DFT results

[transition-state theory on rev-vdW-DF2//r²SCAN+rVV10] Si(100)-(2×1), with one NH2 and one H on each dimer, and every NH2 on the same side of the row, reaction BuSH → SBu* + H* (by S-H scission, opening one of the surface's Si-Si bonds; BuSH = butanethiol), 1.18 nm² cell, gas at 10 Pa (remark: this method missed its lab check on sticking probabilities; with estimated vibrations): log k (base 10, k in s⁻¹) for the surface reaction from the adsorbed state at 250 °C = -4.6
[transition-state theory on HSE06-D3(BJ)//r²SCAN+rVV10] amorphous WO3 with 4.1 OH per nm² (a model of tungsten's native oxide), reaction O-H* + RuO4 → O-RuO3(OH)*, 1.46 nm² cell, gas at 10 Pa (remark: r2SCAN+rVV10 missed its lab check on sticking probabilities; a lower path may exist; one patch of a glass that a learned potential made; with estimated vibrations): log k (base 10, k in s⁻¹) for the surface reaction from the adsorbed state at 250 °C = 0.7
[transition-state theory on optB88-vdW//r²SCAN+rVV10] a-Si₃N₄ slab terminated by NH₂ (4.3 nm⁻²) and NH (4.3 nm⁻²), reaction N-H* + Si2Cl6 → N-SiCl3* + SiHCl3, in-plane cell area 1.16 nm², pressure of the gas 10 Pa (remark: r2SCAN+rVV10 missed its lab check on sticking probabilities; a higher saddle may lie on the way; includes a surface proton's move; its edge-sharing tetrahedra may be unusually reactive; one patch of a glass that a learned potential made; the slab has a lower form; with estimated vibrations): log k (base 10, k in s⁻¹) for the surface reaction from the adsorbed state at 250 °C = 6.2
[transition-state theory on rev-vdW-DF2//r²SCAN+rVV10] clean Mo(110) surface, reaction MoCl5 → MoCl5* (between the inhibitors) at a full inhibitor layer of butanethiol (bound by BuSH → C4H9S* + ½ H2; 5.9 per nm²), less one molecule per cell,, in-plane cell area 1.54 nm², pressure of the gas 10 Pa (remark: not checked against measurements; from a constrained structure, not a true saddle; the adsorbed precursor is ionized, so this holds only at about one per cell; the inhibitors move aside, over an unknown barrier; the top may be a constrained point on the way into the layer; with estimated vibrations): log k (base 10, k in s⁻¹) for the surface reaction from the adsorbed state at 400 °C = 6.6
[transition-state theory on rev-vdW-DF2//r²SCAN+rVV10] amorphous SiO₂ with 4.1 OH per 100 Å² of surface, reaction [C5H9O2]* + MoO2Cl2 → Cl* + [C5H9O2]MoO2Cl at a full inhibitor layer of pivalic acid (bound by tBuCOOH + OH* → C5H9O2* + H2O; 2.8 per nm²), in-plane cell area 1.45 nm², pressure of the gas 10 Pa (remark: not checked against measurements; one patch of a glass that a learned potential made; the slab has a lower form; with estimated vibrations): log k (base 10, k in s⁻¹) for the surface reaction from the adsorbed state at 400 °C = 0.0
[transition-state theory on optB88-vdW//r²SCAN+rVV10] clean W(110) surface, reaction Hf(NMe2)4 → Hf(NMe2)3* + NMe2* (Hf(NMe2)4 = tetrakis(dimethylamido)hafnium) at a full inhibitor layer of butanal (bound by butanal → C4H7O* + ½ H2; 4.0 per nm²), in-plane cell area 1.48 nm², pressure of the gas 10 Pa (remark: not checked against measurements; a higher saddle may lie on the way; the inhibitors move aside, over an unknown barrier; with estimated vibrations): log k (base 10, k in s⁻¹) for the surface reaction from the adsorbed state at 250 °C = -24.7
[transition-state theory on rev-vdW-DF2//r²SCAN+rVV10] bare Ru(0001), reaction Ru(dmbd)(CO)3 → C9H9O3Ru* + H* (by C-H scission; Ru(dmbd)(CO)3 = tricarbonyl(2,3-dimethylbutadiene)ruthenium) at a full inhibitor layer of ethanol (bound by EtOH → C2H5O* + ½ H2; 5.7 per nm²), 1.57 nm² cell, gas at 10 Pa (remark: not checked against measurements; an unconfirmed saddle; the inhibitors move aside, over an unknown barrier; with estimated vibrations): log k (base 10, k in s⁻¹) for the surface reaction from the adsorbed state at 250 °C = -7.5
[transition-state theory on optB88-vdW//r²SCAN+rVV10] bare Cu(111), reaction Hf(NMe2)4 → C8H23HfN4* + H* (by C-H scission; Hf(NMe2)4 = tetrakis(dimethylamido)hafnium) at a full inhibitor layer of hexanethiol (bound by HexSH → C6H13S* + ½ H2; 6.1 per nm²), 1.48 nm² cell, gas at 10 Pa (remark: not checked against measurements; a surface atom is drawn up, over an unknown barrier; an inhibitor lifts off the surface, over an unknown barrier; from a constrained structure, not a true saddle; includes a rearrangement of the surface; with estimated vibrations): log k (base 10, k in s⁻¹) for the surface reaction from the adsorbed state at 250 °C = -25.2
[transition-state theory on rev-vdW-DF2//r²SCAN+rVV10] AlN(0001) with 3/4 ML NH₂ and 1/4 ML NH₃ on the top-layer Al atoms, reaction N-H* + Ru(tmm)(CO)3 → N-Ru(CO)3(tmm·H)* (with one of the surface's NH2 pulled off it and onto the Ru in the product's settled form, so that the unit has no bond to the surface; Ru(tmm)(CO)3 = tricarbonyl(trimethylenemethane)ruthenium), in-plane cell area 1.00 nm², pressure of the gas 10 Pa (remark: this method missed its lab check on sticking probabilities; a lower path may exist; other bonds change too; the polar slab has an unscreened field; with estimated vibrations): log k (base 10, k in s⁻¹) for the surface reaction from the adsorbed state at 250 °C = -9.1
[transition-state theory on ωB97M-V//r²SCAN+rVV10] hydroxylated monoclinic ZrO2(-111), with 4.5 bridging OH per nm², reaction HfCp(OMe)3 → Hf(C5H5)(OMe)2* + OMe* (with one of the surface's OH pulled off it and onto the Hf; HfCp(OMe)3 = (cyclopentadienyl)trimethoxohafnium), 1.33 nm² cell, gas at 10 Pa (remark: r2SCAN+rVV10 missed its lab check on sticking probabilities; includes a rearrangement of the surface; with estimated vibrations): log k (base 10, k in s⁻¹) for the surface reaction from the adsorbed state at 250 °C = 3.5
[transition-state theory on ωB97M-V//r²SCAN+rVV10] amorphous TiO₂ with 4.1 OH per 100 Å² of surface, reaction HfCpCl3 → Hf(C5H5)Cl2* + Cl* (HfCpCl3 = trichloro(cyclopentadienyl)hafnium), in-plane cell area 1.46 nm², pressure of the gas 10 Pa (remark: r2SCAN+rVV10 missed its lab check on sticking probabilities; one patch of a glass that a learned potential made; the saddle may be that of another motion): log k (base 10, k in s⁻¹) for the surface reaction from the adsorbed state at 250 °C = 8.5
[transition-state theory on HSE06-D3(BJ)//r²SCAN+rVV10] amorphous HfO₂ with 6.7 OH per 100 Å² of surface, reaction Hf(NEtMe)4 → HfC12H32N4(H)* (in which the surface's O-H bond parts, with what it took from the surface in brackets; Hf(NEtMe)4 = tetrakis(ethylmethylamido)hafnium) at a full inhibitor layer of bis(dimethylamino)dimethylsilane (bound by SiMe2(NMe2)2 + H* → SiC4H12N* + C2H7N; 1.7 per nm²), less one molecule per cell,, in-plane cell area 1.19 nm², pressure of the gas 10 Pa (remark: not checked against measurements; crowded by its periodic images; one patch of a glass that a learned potential made; with estimated vibrations): log k (base 10, k in s⁻¹) for the surface reaction from the adsorbed state at 250 °C = 8.9